Calculated properties

Compound & Symmetry & Case & Functional & D(E$_F$) [states/eV per atom] & Average Fermi velocity [10⁵ m/s] \\
\hline
In$_2$SbBi & P4mm & at 6 GPa & vdW-DF2 & 0.284 & 6.399 \\